First-principles data

Calculations on electrons as charge carriers in orthorhombic calcium titanium trioxide with HSE06 + spin-orbit coupling yield a peak τ-scaled power factor σS²/τ at 300 K of 29 ×10¹⁰ W/(m K² s), a peak τ-scaled power factor σS²/τ at 600 K of 69 ×10¹⁰ W/(m K² s) and a peak τ-scaled power factor σS²/τ at 900 K of 100 ×10¹⁰ W/(m K² s).